First-principles data

According to r2SCAN+rVV10 on rescaled rev-vdW-DF2 geometries, a substitutional Al impurity at a lattice site 1.2 Å beneath the (110) surface of Cu (remark: the same calculation in rev-vdW-DF2 missed its lab check on pure metals) has a substitution energy E_sub (Al on the Cu site, elemental solid reference states) of -0.79 eV and an E_segr from a like site at 3.7 Å depth to this site (negative if exothermic) of -0.10 eV. According to BEEF-vdW on rescaled rev-vdW-DF2 geometries, W in place of one Ti atom 4.2 Å below the TiN(100) surface (remark: the same calculation in rev-vdW-DF2 missed its lab check on pure metals) has a substitution energy E_sub (W on the Ti site, elemental solid reference states) of 3.56 eV. According to r2SCAN+rVV10 on rescaled rev-vdW-DF2 geometries, a substitutional Ag atom in the top layer of Rh(111) (remark: the same calculation in rev-vdW-DF2 missed its lab check on pure metals; the slab may have a lower magnetic state) has a substitution energy E_sub (Ag on the Rh site, elemental solid reference states) of 0.05 eV and an E_segr from a like site at 4.3 Å depth to this site (negative if exothermic) of -1.19 eV. According to rev-vdW-DF2, Mo(321) (stepped surface) with Ni on one top-plane Mo site (remark: this method missed its lab check on pure metals) has an E_sub (Ni replacing Mo, vs. solid Mo and FM solid Ni) of -0.42 eV and an E_segr from a like site at 4.0 Å depth to this site (negative if exothermic) of -1.24 eV. At the RPBE on rescaled rev-vdW-DF2 geometries level, Ni in place of one Si atom in the top plane of the Ni/Si-terminated NiSi(111) surface (lattice parameters b < a < c, Ni moves off the lattice site on relaxation) (remark: the same calculation in rev-vdW-DF2 missed its lab check on pure metals; a host atom moved far off its site) shows an E_sub (Ni replacing Si, vs. solid Si and FM solid Ni) of 0.63 eV and an E_segr from a like site at 4.9 Å depth to this site (negative if exothermic) of -0.69 eV. According to RPBE on rescaled rev-vdW-DF2 geometries, the Ga_Ni defect 0.7 Å beneath the Si-terminated (111) surface of NiSi₂ (Ga does not stay on-site when relaxed) (remark: the same calculation in rev-vdW-DF2 missed its lab check on pure metals) has a formation energy of substitutional Ga on the Ni site relative to GaH₃(g) − 3/2 H₂(g) and ferromagnetic Ni(s) of 0.65 eV and an E_segr from a like site at 3.8 Å depth to this site (negative if exothermic) of -1.37 eV. According to rev-vdW-DF2, O in place of one Si atom 6.1 Å below the Si-terminated CoSi2(111) surface (O relaxes off the site) (remark: this method missed its lab check on pure metals; the thin clean slab is slightly more stable with its upper planes slid; in this small cell a structure with slid planes lies lower) has a substitution energy of O for Si (O referenced to gas-phase H₂O minus H₂, Si to solid Si) of 2.70 eV. At the r2SCAN+rVV10 on rescaled rev-vdW-DF2 geometries level, As in place of one Si atom in the top plane of the Si-terminated MnP-type RhSi(011) surface (axes chosen so that b < a < c) (remark: the same calculation in rev-vdW-DF2 missed its lab check on pure metals) shows an As-on-Si defect formation energy E_f (chemical potentials: gas-phase AsH₃ − 3/2 H₂ for As, elemental solid for Si) of -0.69 eV and an E_segr from a like site at 4.2 Å depth to this site (negative if exothermic) of -0.76 eV. According to rev-vdW-DF2, a substitutional Sn atom in the top layer of W(100) (remark: this method missed its lab check on pure metals) has an E_sub (Sn replacing W, solid α-Sn and solid W references) of -1.94 eV and an E_segr from a like site at 4.6 Å depth to this site (negative if exothermic) of -4.08 eV. At the RPBE on rescaled rev-vdW-DF2 geometries level, Ti in place of one Al atom 4.9 Å below the Al/Sc-terminated Al3Sc(111) surface (remark: the same calculation in rev-vdW-DF2 missed its lab check on pure metals) shows a substitution energy E_sub (Ti on the Al site, elemental solid reference states) of 0.80 eV. At the PBEsol on r2SCAN geometries level, Be at an W site in a-WN (average over sites) (remark: not checked against measurements; a learned potential made the glass) shows a ΔE_sub, reference: bulk Be, bulk W of -0.13 eV. According to RPBE on rescaled rev-vdW-DF2 geometries, Ag in place of one Ir atom 4.4 Å below the Ir(111) surface (remark: the same calculation in rev-vdW-DF2 missed its lab check on pure metals) has a substitution energy E_sub (Ag on the Ir site, elemental solid reference states) of 1.62 eV. At the RPBE on r2SCAN geometries level, Al on Ni's site in amorphous Zr61Ni39 (mean over sites) (remark: not checked against measurements; a learned potential made the glass; only 2 sites gave a value) shows a ΔE_sub, reference: bulk Al, bulk Ni of -0.01 eV. According to r2SCAN+rVV10 on rescaled rev-vdW-DF2 geometries, one Ta atom replacing one Al atom 5.3 Å under the Al-terminated (110) face of Al₃Ta (remark: the same calculation in rev-vdW-DF2 missed its lab check on pure metals) has a substitution energy E_sub (Ta on the Al site, elemental solid reference states) of 1.51 eV. At the r2SCAN+rVV10 on rescaled rev-vdW-DF2 geometries level, one Ru atom replacing one Si atom 4.1 Å under the Si-terminated (101̄2) face of NbSi₂ (remark: the same calculation in rev-vdW-DF2 missed its lab check on pure metals) shows a substitution energy E_sub (Ru on the Si site, elemental solid reference states) of 1.96 eV. According to r2SCAN+rVV10 on rescaled rev-vdW-DF2 geometries, substitutional B at the Ru site 2.1 Å below the Al/Ru-terminated RuAl(110) surface (B does not stay on-site when relaxed) (remark: the same calculation in rev-vdW-DF2 missed its lab check on pure metals; the slab may have a lower magnetic state) has a B-on-Ru defect formation energy E_f (chemical potentials: gas-phase BH₃ − 3/2 H₂ for B, elemental solid for Ru) of 0.18 eV and an E_segr from a like site at 4.2 Å depth to this site (negative if exothermic) of -1.15 eV. According to r2SCAN+rVV10 on rescaled rev-vdW-DF2 geometries, chlorine replacing one silicon atom 0.5 Å beneath the C54-phase TiSi₂(131) surface terminated by silicon and titanium (Cl relaxes to an off-site position, axes chosen so that a < b < c) (remark: the same calculation in rev-vdW-DF2 missed its lab check on pure metals; metastable, as the impurity lies lower away from the site) has a Cl-for-Si substitutional energy with μ(Cl) = E(HCl, gas) − ½E(H₂, gas) and μ(Si) = E(solid Si) per atom of 0.23 eV and an E_segr from a like site at 4.6 Å depth to this site (negative if exothermic) of -1.49 eV. According to BEEF-vdW on rescaled rev-vdW-DF2 geometries, Al_Mo in MoSi₂(101̄1) (hexagonal, Si termination, site depth 4.6 Å) (remark: the same calculation in rev-vdW-DF2 missed its lab check on pure metals) has a substitution energy E_sub (Al on the Mo site, elemental solid reference states) of 2.95 eV. At the rev-vdW-DF2 level, Ag substituting for one Si atom in the outermost atomic layer of Si-terminated Mo₃Si(110) (remark: this method missed its lab check on pure metals) shows a substitution energy E_sub (Ag on the Si site, elemental solid reference states) of 1.74 eV and an E_segr from a like site at 3.2 Å depth to this site (negative if exothermic) of -0.73 eV. According to rev-vdW-DF2, one As atom replacing one Si atom 2.7 Å under the Si-terminated (011) face of IrSi (axes chosen so that b < a < c) (remark: this method missed its lab check on pure metals) has an As-on-Si defect formation energy E_f (chemical potentials: gas-phase AsH₃ − 3/2 H₂ for As, elemental solid for Si) of 0.35 eV. At the BEEF-vdW on rescaled rev-vdW-DF2 geometries level, Cl in place of one Ru atom in the top plane of the Ru(10-10) surface (Cl relaxes off the site) (remark: the same calculation in rev-vdW-DF2 missed its lab check on pure metals; metastable, as the impurity lies lower away from the site) shows a Cl-for-Ru substitutional energy with μ(Cl) = E(HCl, gas) − ½E(H₂, gas) and μ(Ru) = E(solid Ru) per atom of -0.44 eV and an E_segr from a like site at 4.6 Å depth to this site (negative if exothermic) of -4.99 eV. According to RPBE on rescaled rev-vdW-DF2 geometries, substitutional Br at the Si site 4.4 Å below the Co/Si-terminated CoSi(100) surface (remark: the same calculation in rev-vdW-DF2 missed its lab check on pure metals; the clean slab may be magnetic) has a Br-for-Si substitutional energy with μ(Br) = E(HBr, gas) − ½E(H₂, gas) and μ(Si) = E(solid Si) per atom of 5.71 eV. According to RPBE on rescaled rev-vdW-DF2 geometries, substitutional Mo at the Ni site 4.2 Å below the Al/Ni-terminated NiAl(110) surface (remark: the same calculation in rev-vdW-DF2 missed its lab check on pure metals) has a Mo-on-Ni substitutional formation energy E_form with chemical potentials from the elemental solids (Ni ferromagnetic) of 1.63 eV. According to rev-vdW-DF2, O in place of one Ni atom in the top plane of the ferromagnetic Ni(111) surface (O does not stay on-site when relaxed) (remark: this method missed its lab check on pure metals; metastable, as the impurity lies lower away from the site) has a substitutional defect formation energy E_f (μ_O from gas-phase H₂O minus H₂, μ_Ni from the ferromagnetic elemental solid) of 1.29 eV and an E_segr from a like site at 4.0 Å depth to this site (negative if exothermic) of -1.72 eV. At the PBEsol on r2SCAN geometries level, Ag at an Ru site in a-Ru₇₀Ta₃₀ (average over sites) (remark: not checked against measurements; a learned potential made the glass) shows a ΔE_sub, reference: bulk Ag, bulk Ru of 1.38 eV. At the r2SCAN+rVV10 on rescaled rev-vdW-DF2 geometries level, a substitutional Si impurity at a lattice site 1.9 Å beneath the (100) surface of Pd (remark: the same calculation in rev-vdW-DF2 missed its lab check on pure metals) shows a substitution energy E_sub (Si on the Pd site, elemental solid reference states) of -2.12 eV and an E_segr from a like site at 3.9 Å depth to this site (negative if exothermic) of -0.07 eV. According to r2SCAN+rVV10 on rescaled rev-vdW-DF2 geometries, Ge substituting for one Si atom in the outermost atomic layer of Si-terminated PtSi(011) (axes chosen so that b < a < c) (remark: the same calculation in rev-vdW-DF2 missed its lab check on pure metals) has a substitution energy E_sub (Ge on the Si site, elemental solid reference states) of -0.22 eV and an E_segr from a like site at 5.1 Å depth to this site (negative if exothermic) of -0.69 eV. At the r2SCAN+rVV10 on rescaled rev-vdW-DF2 geometries level, a substitutional Hf impurity at a lattice site 2.2 Å beneath the (110) surface of Ta (remark: the same calculation in rev-vdW-DF2 missed its lab check on pure metals) shows a substitution energy E_sub (Hf on the Ta site, elemental solid reference states) of 0.40 eV and an E_segr from a like site at 4.6 Å depth to this site (negative if exothermic) of 0.00 eV. According to BEEF-vdW on rescaled rev-vdW-DF2 geometries, Ti in place of one Si atom 0.4 Å below the Sc-terminated ScSi(010) surface (axes c < a < b) (remark: the same calculation in rev-vdW-DF2 missed its lab check on pure metals; magnetic, but relaxed without spin) has a substitution energy E_sub (Ti on the Si site, elemental solid reference states) of 2.79 eV. At the RPBE on r2SCAN geometries level, Hf at an Ta site in a-Ta₃₆Si₁₄N₅₀ (average over sites) (remark: not checked against measurements; a learned potential made the glass; only 1 site gave a value) shows a ΔE_sub, reference: bulk Hf, bulk Ta of -0.63 eV. According to rev-vdW-DF2, I in place of one Si atom in the top plane of the Si-terminated TaSi2(10-12) surface (I relaxes off the site) (remark: this method missed its lab check on pure metals) has an I-for-Si substitutional energy with μ(I) = E(HI, gas) − ½E(H₂, gas) and μ(Si) = E(solid Si) per atom of -1.12 eV and an E_segr from a like site at 4.2 Å depth to this site (negative if exothermic) of -4.65 eV. At the r2SCAN+rVV10 on rescaled rev-vdW-DF2 geometries level, As in place of one N atom 2.4 Å below the N-terminated ε-TaN(10-11) surface (remark: the same calculation in rev-vdW-DF2 missed its lab check on pure metals) shows a substitution energy (As taken from gaseous AsH3 minus 3/2 H2, N returned to gaseous NH3 minus 3/2 H2) of 4.60 eV and an E_segr from a like site at 4.8 Å depth to this site (negative if exothermic) of -0.23 eV.